First-principles data

rev-vdW-DF2 run on elementary step NH3* + Br* → NH2* + HBr* on Al/Sc-terminated Al3Sc(111) (remark: not checked against measurements) finished: reaction energy (each species adsorbed separately) = 1.46 eV
rev-vdW-DF2 run on otherwise hydrogen-saturated 2×1 silicon (001) surface, band of the antisymmetric Ge-Si stretch of Si bonded to two Cl and two Ge (one mode per cell) at the reacting site after the step SiCl2(g) → SiCl2* (at the two atoms of one dimer (bare Ge and bare Ge)), 2.4 nm² cell (remark: the product may have lower forms) finished: harmonic wavenumber = 337 cm-1
HISS run on an O vacancy near the interface of amorphous SiO2 on amorphous InGaZnO4, 3.1 Å into the amorphous InGaZnO4 from interface 2, at a site bonded to 1 Ga + 1 In + 1 Zn, Fermi level at the VBM of amorphous InGaZnO4, against O2 molecules (remark: one site in one model; not converged with the cell's size; a lower structure may be missing; not checked against measurements) finished: formation energy (charge +2) = -2.04 eV
r2SCAN+rVV10 run on (0001)-oriented α-quartz SiO2 with 2 Cl in place of each of 3.5 O atoms per nm² of its originally bare, siloxane-bridged surface, 1.44 nm² cell (remark: a rebuilt layer, which a real surface needn't reach) finished: shift of the vacuum level from the unmodified surface (against the potential deep in the slab) = 0.26 eV
rev-vdW-DF2 run on orthorhombic V3B4 (space group Immm, no. 71) (remark: not checked against measurements) finished: harmonic free energy of formation at 200 °C = -0.803 eV/atom, harmonic free energy of formation at 300 °C = -0.798 eV/atom, harmonic free energy of formation at 400 °C = -0.792 eV/atom
DFT-r2SCAN run on cubic CeO2 (space group Fm-3m, no. 225), fluorite-type structure, in shear on (111) along [11-2], other stresses relaxed (remark: past the first instability in r2SCAN) finished: lowest phonon frequency (over a small supercell's wavevectors without the translations, negative if imaginary, at 21% shear strain) = -2.06 THz, lowest phonon frequency (over a small supercell's wavevectors without the translations, negative if imaginary, at 24.5% shear strain) = -2.99 THz, lowest phonon frequency (over a small supercell's wavevectors without the translations, negative if imaginary, at 28% shear strain) = -3.73 THz
LDA on r2SCAN+rVV10 geometries run on vacuum-separated ZrO2 (100) slab containing 5 cation planes and constructed from the nonpolar orthorhombic structure (space group Pbcn), indexed on a 5.0 × 5.6 × 5.2 Å cell, bare (remark: not checked against measurements; the Pbcn crystal isn't quite a minimum; it may have no barrier to the lower form; only metastable) finished: surface energy (mean of both faces) = 2.00 J/m2, energy relative to the bulk monoclinic (P21/c) phase = 924.1 meV per cation, magnitude of the difference between its faces' vacuum levels = 0.00 eV
r2SCAN+rVV10 run on AbC CbA-stacked bilayer PtS2 with antiparallel layer orientation, under a vertical pressure of 4 GPa, sites lettered from the bottom, anions in capitals (remark: not checked against measurements) finished: energy (enthalpy) relative to AbC AcB stacking = 304.52 meV per unit cell, interlayer spacing between the facing atomic planes = 3.292 Å